Computed values

According to DFT (PBEsol), Nb3AlC2 (P63/mmc) (plane: (0 0 1), along: 1 0 0) has an ideal shear strength (ISS) of 13.98 GPa and a γ at τ_max of 12 %.